Simulation summary

B20 cobalt monosilicide was studied in PET-OMat-S (machine-learned potential), where its atomic volume equals 10.9 Å^3/atom. monoclinic Mo1 Te4 W1 (Cm, No. 8) (P = 2 GPa) was studied in PET-OMat-S+D3(BJ) (machine-learned potential), where its atomic volume equals 23.5 Å^3/atom. Within PET-OMat-S (machine-learned potential), MgZnHgTe3 (Imm2) is found to have an atomic volume of 33.6 Å^3/atom. Within DFT-PBE, orthorhombic Ga2 S2 Se1 (Imm2, No. 44) (-1.2% isotropic strain within the (100) plane) is found to have an atomic volume of 23.5 Å^3/atom. monoclinic Ge5 N8 Si1 (Pm, No. 6) (+0.75% strain applied along the [001] axis) was studied in DFT-r2SCAN, where its atomic volume equals 12.1 Å^3/atom. Within DFT-PBE, monoclinic Hf1 O8 Sn1 Ti2 (P2, No. 3) is found to have an atomic volume of 13.0 Å^3/atom. Cu2MnSnSe4 (Amm2) was studied in DFT-PBEsol, where its atomic volume equals 23.7 Å^3/atom. orthorhombic Co2 Fe1 Pd1 (Pmmm, No. 47) was studied in DFT-PBEsol, where its atomic volume equals 11.8 Å^3/atom. tetragonal Bi1 Ge1 In1 Te4 (I$\bar{4}$m2, No. 119) (P = 4 GPa) was studied in DFT-PBE, where its atomic volume equals 30.2 Å^3/atom. Within BLYP, cubic rhodium dioxide (Fm$\bar{3}$m, No. 225) is found to have an atomic volume of 10.3 Å^3/atom. tetragonal Al3 In3 Zr2 (P$\bar{4}$m2, No. 115) (+3% strain applied along the [001] axis) was studied in DFT-PBE, where its atomic volume equals 20.1 Å^3/atom. tetragonal O6 Pb1 Sr1 Ti2 (I$\bar{4}$2m, No. 121) was studied in PET-OMAD-S (machine-learned potential), where its atomic volume equals 11.9 Å^3/atom. cubic Al1 Mo6 Pt1 (Pm$\bar{3}$, No. 200) was studied in PET-OMat-S (machine-learned potential), where its atomic volume equals 15.5 Å^3/atom. Hf3Ge2SiN8 (Pm) was studied in AM05, where its atomic volume equals 14.2 Å^3/atom. SnS2 (Fd-3m) (+0.8% uniaxial strain along [111]) was studied in DFT-PBEsol, where its atomic volume equals 23.3 Å^3/atom. Within SevenNet-0 (machine-learned potential), tetragonal Ag1 Cu2 Pd1 (P4/mmm, No. 123) (+1.5% isotropic strain within the (001) plane) is found to have an atomic volume of 14.3 Å^3/atom.